First-principles data

amorphous form of InGaZnO$_{4}$, In atom (bonded to 6 O at 2.04 to 2.64 Å), pristine structure from quench run 6 by HSE06 on r2SCAN geometries (remark: such values missed their lab check, which had only other elements; a learned potential made the glass) -> QCC C_Q for In-115 167 MHz
amorphous SiO$_{2}$ network, reaction Si-O + CH3OH → Si-OCH3 + H-O of one molecule with one Si-O bond, with the unreacted molecule near a typical 1.62 Å bond between the Si to be attacked (4 O neighbors) and the leaving O (2 Si neighbors, bond angle 142°) by r2SCAN+rVV10 (remark: a learned potential made the glass) -> Bader effective charge of the Si being attacked 3.26 e, net atomic charge of the leaving O from Bader analysis -1.63 e, QTAIM charge of the molecule's O atom -1.18 e, partial charge (Bader) on the transferred H 0.61 e